Computed values

r²SCAN+rVV10 run on isolated GaN(112̄0) slab of 10 cation planes built from the P6_3mc wurtzite phase, double-sided HCl adsorption, 1 per side per 29 Å² cell (remark: not checked against measurements) finished: interlayer relaxation between cation layers 1 and 2 relative to the bulk (numbered from the surface, averaged over both faces) = -6.2 %, interlayer relaxation between cation layers 2 and 3 relative to the bulk (numbered from the surface, averaged over both faces) = 1.1 %, interlayer relaxation between cation layers 3 and 4 relative to the bulk (numbered from the surface, averaged over both faces) = -0.3 %, interlayer relaxation between cation layers 4 and 5 relative to the bulk (numbered from the surface, averaged over both faces) = -0.1 %, interlayer relaxation between cation layers 5 and 6 relative to the bulk (numbered from the surface, averaged over both faces) = 0.0 %
r²SCAN+rVV10 run on a free-standing (001) film of 8 cation layers cut from polar orthorhombic (Pca21) HfO2, polar axis c, with 1 × (OH⁻ added on the positive face and H⁺ added on the negative face) per 26 Å² cell (remark: not checked against measurements) finished: (d_1,2 − d_bulk)/d_bulk for cation planes numbered from the +P face = -4.0 %, (d_2,3 − d_bulk)/d_bulk for cation planes numbered from the +P face = -0.7 %, (d_3,4 − d_bulk)/d_bulk for cation planes numbered from the +P face = -0.5 %, (d_4,5 − d_bulk)/d_bulk for cation planes numbered from the +P face = -0.2 %, (d_5,6 − d_bulk)/d_bulk for cation planes numbered from the +P face = -0.3 %, (d_6,7 − d_bulk)/d_bulk for cation planes numbered from the +P face = 0.4 %
r²SCAN+rVV10 run on isolated slab of 6 cation layers cleaved from bulk rutile GeO₂ (P42/mnm) along the (101) plane, zero adsorbate coverage (remark: this method missed its lab check) finished: interlayer relaxation between cation layers 1 and 2 relative to the bulk (numbered from the surface, averaged over both faces) = 0.0 %, interlayer relaxation between cation layers 2 and 3 relative to the bulk (numbered from the surface, averaged over both faces) = 0.5 %, interlayer relaxation between cation layers 3 and 4 relative to the bulk (numbered from the surface, averaged over both faces) = -0.1 %
r²SCAN+rVV10 run on a free-standing (011) film of 8 cation layers cut from monoclinic (P21/c) ZrO2, with 3 H2O taken up on each face per 38 Å² cell (remark: not checked against measurements) finished: interlayer relaxation between cation layers 1 and 2 relative to the bulk (numbered from the surface, averaged over both faces) = 4.4 %, interlayer relaxation between cation layers 2 and 3 relative to the bulk (numbered from the surface, averaged over both faces) = -1.8 %, interlayer relaxation between cation layers 3 and 4 relative to the bulk (numbered from the surface, averaged over both faces) = 3.0 %, interlayer relaxation between cation layers 4 and 5 relative to the bulk (numbered from the surface, averaged over both faces) = -1.0 %
r²SCAN+rVV10 run on a free-standing (100) film of 3 cation layers cut from tetragonal (P42/nmc) Hf0.5Zr0.5O2, indexed on a 3.6 × 3.6 × 5.2 Å cell, Hf and Zr in alternate planes, bare (remark: this method missed its lab check; the film left that phase as it relaxed, and what it became depends on the search) finished: interlayer relaxation between cation layers 1 and 2 relative to the bulk (numbered from the surface with the higher vacuum level) = -8.0 %, interlayer relaxation between cation layers 2 and 3 relative to the bulk (numbered from the surface with the higher vacuum level) = -7.1 %
r²SCAN+rVV10 run on isolated slab of 3 cation layers cut parallel to the (100) plane of β-Ga₂O₃ (space group C2/m), Miller indices referred to a 12.2 × 3.0 × 5.8 Å cell, clean surface (remark: this method missed its lab check) finished: interlayer relaxation between cation layers 1 and 2 relative to the bulk (numbered from the surface with the higher vacuum level) = 3.6 %, interlayer relaxation between cation layers 2 and 3 relative to the bulk (numbered from the surface with the higher vacuum level) = 0.1 %
r²SCAN+rVV10 run on (210)-cut slab of B1-MgO (Fm-3m) with 5 cationic layers and vacuum on both sides, zero adsorbate coverage (remark: this method missed its lab check) finished: interlayer relaxation between cation layers 1 and 2 relative to the bulk (numbered from the surface, averaged over both faces) = -3.8 %, interlayer relaxation between cation layers 2 and 3 relative to the bulk (numbered from the surface, averaged over both faces) = -4.5 %
r²SCAN+rVV10 run on isolated AlN(112̄0) slab of 5 cation planes built from the P6_3mc wurtzite phase, zero adsorbate coverage (remark: this method missed its lab check) finished: interlayer relaxation between cation layers 1 and 2 relative to the bulk (numbered from the surface, averaged over both faces) = -14.6 %, interlayer relaxation between cation layers 2 and 3 relative to the bulk (numbered from the surface, averaged over both faces) = 2.9 %